Computed values

Rb2CuAuC4 in P4/mmm, 2 + 2 superlattice by PBEsol+D3 => heat of formation 0.46 eV per atom
FeCl$_2$, two-dimensional (2D) nanosheet by rev-vdW-DF2 => mean density of states in a window of roughly ±0.2 eV centred on E$_F$ 0.804 states/eV per atom, degree of spin polarisation around E$_F$ -100 %, largest single-site spin moment (m$_{max}$) 3.499 μ_B
RbKH2S2O6 in P-1, 2 + 2 superlattice by MACE-MPA-0+D3(BJ) (machine-learned potential) => volume 14.8 Å³ per atom
Cu5Sn in R32 by r2SCAN meta-GGA => mass per unit volume 9.196 g/cm3, average nearest-neighbor distance 2.603 Å, unit-cell parameter a 4.594 Å, lattice parameter c 12.94 Å, average distance from Cu to its 12 nearest neighbors 2.647 Å
Rb$_2$Zn$_2$AsP in P-6m2, superlattice with a 1 + 1 repeat by DFT (PBEsol) => B$_0$ 37 GPa
LuTaS4 in P2/m by rVV10 => volume 22.6 Å³ per atom
CuBSeS in P-4, superlattice with a 2 + 2 repeat by SevenNet-0+D3(BJ) (machine-learned potential) => heat of formation -0.30 eV per atom
CaMgZn$_2$O$_2$S$_2$ in P3m1, superlattice with a 1 + 1 repeat by r2SCAN meta-GGA => volume 16.1 Å³ per atom
Ti$_6$NiPt in Pm-3, superlattice with a 1 + 1 repeat by r2SCAN meta-GGA => mean density of states in a window of roughly ±0.4 eV centred on E$_F$ 1.183 states/eV per atom
Sc2Os3Co in R-3m by r2SCAN meta-GGA => magnetization M 0.19 μB per atom
ZrNbMo2SiGe in Pm, 1 + 1 superlattice by HISS => calculated energy gap 0.00 eV
SrLiP in P-6m2 by HSE12 => calculated energy gap 1.68 eV